DFT results

According to r2SCAN with HSE06 band edges, Cu on Ti's site in NaCuTiS3 [Pnma] has an unpaired electron number in the q = +1 state of 0.00, an unpaired electron number in the q = 0 state of 1 and an unpaired electron number in the q = -2 state of 1. According to DD-RSH-CAM, Co$_{Cu}$ in BaCu$_{2}$GeS$_{4}$ [P3$_{1}$21, no. 152] (remark: further charges may be stable) has a (+/0) thermodynamic transition level above the valence band edge of 2.52 eV and a (+/0) thermodynamic transition level below the conduction band edge of 0.55 eV. According to r2SCAN+rVV10 with HSE06 band edges, O vacancy in Bi2O2Se [C2/c] (in the growth that favours it most) (remark: further charges may be stable) has an E$_{form}$ (E$_{F}$ at midgap) of -0.29 eV. According to r2SCAN, Heusler Pd$_{2}$ZrSn(111) surface (terminated by Sn over Pd) has an E$_{vac}$ − E$_{F}$ of 4.52 eV.